Compound	Case	Method	⁹¹Zr quadrupole coupling constant C$_{Q}$ [MHz]	Voronoi spin population of the atom [electrons]
monoclinic ZrO$_{2}$	Ga$_{Zr}$–V$_{O}$ complex, charge +2, spin 1/2, on the O site with 3 Zr at a mean 2.09 Å, about C1 symmetry, nucleus: Zr with 7 O at 2.04 to 2.28 Å, 4.7 Å from the atom with the most spin	r2SCAN on HSE06 geometries	-29.5	0.003